Computed values

crystal & space group & case & theory & remark & surface energy σ [J m-2] \\
\hline
(110) Nb₃W₂Si₃C surface & P4/mmm & - & r²SCAN+rVV10 & - & 1.86 \\
(134̄1) La₃AsSe₃ surface & R3c & - & r²SCAN+rVV10 & may be polar & 1.02 \\
(110) monoclinic BaCO₃ surface & - & - & r2SCAN & - & 0.36 \\
(010) Cu₂GeO₃ surface & Cc & - & r2SCAN & - & 0.12 \\
(310) perovskite BiInO₃ surface & Pna2₁ & - & r2SCAN & - & 0.85 \\
Zr4NiGe & I422 & (211) surface, no spin & PBEsol & - & 1.87 \\
AlMoO3 & R-3 & (0001) surface & r²SCAN+U & - & 1.75 \\
ZrIn & Cmcm & (041) surface & PBEsol & - & 1.44 \\
Ga2Ge2O7 & C2/m & (111) surface & r2SCAN & - & 0.88 \\
Mg3BeGa5 & P321 & (02-21) surface & r2SCAN & - & 0.95 \\
Co3ZnB2 & P6/mmm & (21-30) surface, no spin & r2SCAN & - & 2.09 \\
Nb11VSi11B & Amm2 & (110) surface & r2SCAN & - & 1.72 \\
(112̄2) Ni₅ZnGe₃ surface & P6₃/mcm & no spin & r2SCAN & - & 1.06 \\
(213̄0) Zr₂Nb₂Mn₃Fe₃Si₂ surface & P6̄m2 & - & r2SCAN & - & 2.28 \\
GeTe3 & Pmm2 & (010) surface & r²SCAN+rVV10 & - & 0.27 \\
(011) Rb₂CuVTe₄ surface & Fddd & - & r²SCAN+rVV10 & - & 0.23 \\